Simulation summary

InYLiP2 in Pmmm, no. 47 was studied in GGA-PBEsol, where its lowest Γ-point phonon frequency excluding acoustic modes (imaginary reported as negative) equals 48.92 cm^-1.
Within optB86b-vdW, Mo3Nb2 in C2/m, no. 12 is found to have an average DOS within approximately ±0.2 eV of the Fermi level of 0.557 states/eV per atom.
Within GGA-PBEsol, a sheet of ordered Hf0.5Zr0.5Se2 (uniaxial ΔL/L0 = -1.2% along the in-plane direction orthogonal to a shortest lattice vector) is found to have an E_vac − E_VBM of 5.39 eV.
AgMo in Cmmm, no. 65 was studied in GGA-PBEsol (remark: without LO-TO splitting), where its maximum zone-center phonon frequency (no LO-TO splitting) equals 212 cm^-1.